Within PBEsol on HSE06 geometries, the (Fe_i + H_i) complex in diamond cubic elemental silicon [Fd-3m] (charge 0, spin 3/2, about Cs symmetry, nucleus: Si with 4 Si at 2.34 to 2.35 Å, 4.83 Å from the atom with the most spin) (remark: the isotropic part lacks core polarization) is found to have an isotropic hyperfine interaction with the ²⁹Si nucleus of -9.66 MHz and a silicon-29 dipolar hyperfine coupling constant (A∥ − A_iso)/2 of -1.86 MHz.